crystal & case & theory & remark & result \\
\hline
amorphous oxide of Ga and Zn in the atomic ratio 1:5 & Ga atom (bonded to 4 O at 1.78 to 1.88 Å), pristine, quenched model 1 & r2SCAN meta-GGA & such values missed their lab check; a learned potential made the glass & quadrupole interaction constant C_Q of the ⁷¹Ga nucleus -20.4 MHz; EFG asymmetry parameter η 0.48 \\
amorphous InGaZnO4 & Ga atom (bonded to 4 O; 2.67 Å from the defect) at an O vacancy holding one H (charge -1; as H on metal; the missing O was bonded to 1 In, 1 Ga and 1 Zn; nearest metals In at 1.9 Å, Ga at 2.1 Å, Zn at 2.1 Å, Ga at 2.8 Å and Ga at 3.2 Å) & LAK on r²SCAN geometries & such values missed their lab check; a learned potential made the glass; it may ionize in a larger cell; metals trap two of the electrons, and in HSE06 such forms are almost never as stable as charge +1 & quadrupole interaction constant C_Q of the ⁷¹Ga nucleus -14.1 MHz \\
a-InGaZnO (In:Ga:Zn = 1:3:2) & Ga atom (bonded to 4 O at 1.82 to 1.93 Å), pristine, quenched model 5 & r2SCAN meta-GGA & such values missed their lab check; a learned potential made the glass & quadrupole interaction constant C_Q of the ⁷¹Ga nucleus -19.8 MHz; EFG asymmetry parameter η 0.66 \\
a-InGaZnO (In:Ga:Zn = 1:1:4) & Ga atom (bonded to 4 O; 3.69 Å from the defect) at an O vacancy holding one H (charge -1; as H on metal; the missing O was bonded to 1 In, 1 Ga and 1 Zn; nearest metals Ga at 2.0 Å, In at 2.1 Å, Zn at 2.4 Å, In at 3.2 Å and Zn at 3.5 Å) & HSE06 on r²SCAN geometries & such values missed their lab check; a learned potential made the glass; it may ionize in a larger cell; metals trap two of the electrons, and in HSE06 such forms are almost never as stable as charge +1 & quadrupole interaction constant C_Q of the ⁷¹Ga nucleus 11.5 MHz \\